| Compound | Symmetry | Theory | θ_D from the mean sound velocity [K] |
|---|---|---|---|
| AuIrCa | Imma | r²SCAN | 250.6 |
| In5P4Sb | I-4 | MACE-MPA-0 (machine-learned potential) | 250.8 |
| Ag2Nb3 | Fmmm | GGA-PBEsol | 334.1 |
| Ti12C3ON2 | Cmm2 | r²SCAN | 726.3 |
| ScNbFeGe2 | C2/m | MACE-MPA-0 (machine-learned potential) | 392.3 |
| Sn4InAlMn6Zr | P-6m2 | PET-OMat-S (machine-learned potential) | 370.4 |
| AlGaMgSeS2Te | P1 | r²SCAN | 273.4 |
| Cu2Ir2S3O3 | Cm | SevenNet-l3i5 (machine-learned potential) | 211.6 |